[PBEsol+D3(BJ)] trigonal Bi2Cs3AsF18 in P-3 (remark: doubtful: it includes the strain energy of another functional's geometry): E_f = -2.40 eV/atom
[r²SCAN+D3(BJ)] trigonal GaInSe2 in P-3m1 (remark: doubtful: it includes the strain energy of another functional's geometry): E_f = -0.65 eV/atom
[RPBE] monoclinic TiHfS2Se2 in Pm (remark: doubtful: it includes the strain energy of another functional's geometry): E_f = -1.29 eV/atom
[PET-OMAD-S (machine-learned potential)] CdZnTe2 in P3m1: E_f = -0.37 eV/atom
[rVV10] TiMoSi4 in F222 (remark: doubtful: it includes the strain energy of another functional's geometry): E_f = -0.36 eV/atom
[PBE+D3(BJ)] monoclinic SnSi2CGe2 in Cm (remark: doubtful: it includes the strain energy of another functional's geometry): E_f = 0.28 eV/atom
[PBE] monoclinic Ta3ZrC4 in P21/m: E_f = -0.75 eV/atom
[PET-OMat-S+D3(BJ) (machine-learned potential)] Hf3ZrSi4S4 in I4mm: E_f = -1.34 eV/atom
[r2SCAN] HfGeSi4N8 in I-4 (remark: doubtful: it includes the strain energy of another functional's geometry): E_f = -0.97 eV/atom
[AM05] GaInAsSb in P3m1 (remark: doubtful: it includes the strain energy of another functional's geometry): E_f = -0.17 eV/atom
[PBE] cubic Hf4SiGe3O16 in P-43m: E_f = -2.64 eV/atom
[revPBE] tetragonal Nb4SiCN2 in I4/mmm: E_f = -0.42 eV/atom
[PBEsol] Al2In4Te3Se3, sheet: E_f = -0.39 eV/atom
[MACE-MPA-0 (machine-learned potential)] orthorhombic AlIn2N3 in Cmc21: E_f = -0.43 eV/atom
[PBEsol] monoclinic Mo2W3Ta in Cm: E_f = -0.08 eV/atom
[r²SCAN+rVV10] rutile IrO2: E_f = -0.98 eV/atom [experimental value: formation enthalpy = -242 kJ/mol (tetragonal)]